* bare Ru(0001) slab, reaction TiBr4 → TiBr4* (between the inhibitors) at a full inhibitor layer of butanethiol (bound by BuSH → C4H9S* + ½ H2; 5.7 per nm²), less one molecule per cell,, in-plane cell area 1.57 nm²: optB88-vdW//r²SCAN+rVV10 (remark: not checked against measurements; the inhibitors move aside, over an unknown barrier) reaction energy (from the separated reactants to the adsorbed products) -1.43 eV
* bare W(110) slab, reaction C4H10N* + H2 → BuNH2 + H* at a full inhibitor layer of butylamine (bound by BuNH2 → C4H10N* + ½ H2; 6.1 per nm²), A = 1.48 nm², P = 10 Pa: transition-state theory on rev-vdW-DF2//r²SCAN+rVV10 (remark: r2SCAN+rVV10 missed its lab check on layers' densities and losses; a higher saddle may lie on the way) log10 of the reverse rate constant in s⁻¹ (250 °C) 12.1, log10 of the reaction probability per collision (250 °C) -7.5
* pristine TiN(100), reaction SiH3(NSi2H6) → SiH2(NSi2H6)* + H*, A = 1.16 nm², P = 10 Pa: transition-state theory on rev-vdW-DF2//r²SCAN+rVV10 (remark: this method missed its lab check on sticking probabilities; assumes that the H is carried off) log10 of the net rate per site in s⁻¹, ignoring competing reactions (150 °C) 1.4, log10 of the net rate per site in s⁻¹, ignoring competing reactions (250 °C) 1.6, log10 of the net rate per site in s⁻¹, ignoring competing reactions (350 °C) 0.8, log10 of the net rate per site in s⁻¹, ignoring competing reactions (450 °C) 0.3
* non-crystalline Si3N4 with 4.3 surface NH2 and 4.3 surface NH per square nanometer, reaction N-H* + Hf(NMe2)4 → N-Hf(NMe2)3* + HNMe2 (Hf(NMe2)4 = tetrakis(dimethylamido)hafnium) at a full inhibitor layer of benzoic acid (bound by PhCOOH + NH2* → C7H5O2* + NH3; 4.3 per nm²), A = 1.16 nm², P = 10 Pa: transition-state theory on HSE06-D3(BJ)//r²SCAN+rVV10 (remark: not checked against measurements; from a constrained structure, not a true saddle; its edge-sharing tetrahedra may be unusually reactive; one patch of a glass that a learned potential made; the slab has a lower form; with estimated vibrations) Arrhenius activation energy of the reaction from the adsorbed state (250 °C) 8.49 eV, log10 of the rate constant of the reaction from the adsorbed state in s⁻¹ (250 °C) -73.2, log10 of the reaction probability per collision (250 °C) -85.7